Calculations on a neutral native Ge interstitial (Ge_{i}) in Ba2Pt6SnGe (space group C2/m) (30-atom cell, from the pure elements) with HSE06 (remark: doubtful: it includes the strain energy of another functional's geometry) yield an E_form of 0.05 eV.
Calculations on the neutral Si vacancy (V_{Si}) in Zr3FeAl3Si2 (space group P31m) (27-atom cell, from the pure elements) with LDA (remark: doubtful: it includes the strain energy of another functional's geometry) yield an E_form of 2.67 eV.